DFT results

| Formula | Space group | Functional | Result |
|---|---|---|---|
| Na2Hg3S4 | Pbca | r2SCAN shifted to the HSE06 gap | RI at 589 nm (along a) 2.82; refractive index at 589 nm for light polarized along b 2.68; c-axis refractive index at 589 nm 2.51 |
| LaZnInS3 | Pnma, #62 | r2SCAN meta-GGA | average volume of lanthanum atoms by Bader partitioning 21.1 Å3; average volume of zinc atoms by Bader partitioning 12.8 Å3; average volume of indium atoms by Bader partitioning 27.5 Å3; average volume of sulfur atoms by Bader partitioning 28.1 Å3 |
| Au3Ge2Bi2 | C2/m, #12 | r2SCAN+rVV10 | per-atom electron population of the occupied Au(5d) states 9.6; occupied Au 5d band center relative to the Fermi level -5.21 eV; per-atom electron population of the occupied Ge(4s) states 1.7; occupied Ge 4s band center relative to the Fermi level -8.33 eV; per-atom electron population of the occupied Ge(4p) states 2.7; occupied Ge 4p band center relative to the Fermi level -3.76 eV |
| Mg7Au2Ga | P3m1, #156 | r2SCAN meta-GGA | intraband plasma frequency 5.49 eV; rms Fermi velocity ⟨v_F²⟩^(1/2) 7.98 ×10⁵ m/s; electrical resistivity times electron MFP 14.0 ×10⁻¹⁶ Ω m²; plasma frequency along the direction where it is lowest 4.79 eV; largest intraband plasma frequency 5.81 eV; ρ0λ along the best axis 12.8 ×10⁻¹⁶ Ω m² |
| C11H6ClN4O3Re | P-1 | HSE06 hybrid DFT | calculated bandgap 2.22 eV |
| Ca2GaSbO6 | P2_1/c, #14 | r2SCAN meta-GGA | Bader partial charge averaged over Ca sites 1.61 e; Bader partial charge averaged over Ga sites 2.04 e; Bader partial charge averaged over Sb sites 3.05 e; Bader partial charge averaged over O sites -1.38 e |
| MgAl2Te3Se | P1, #1 | r2SCAN+rVV10 | bulk elastic modulus 34 GPa |
| RaLaCuO2(BO3) | P4bm, #100 | r2SCAN meta-GGA | separation of the two highest valence bands in the VBM spin channel 0.78 eV |